| compound | case | theory | remark | E_seg,min (from a bulk Cu substitutional site, negative if bound) [eV] |
|---|---|---|---|---|
| Cr at the Σ11 (113)[1-10] symmetric tilt grain boundary in fcc Cu | one solute atom per 0.85 nm² | DFT (PBEsol) | the same calculation in r2SCAN missed its lab check | -0.07 |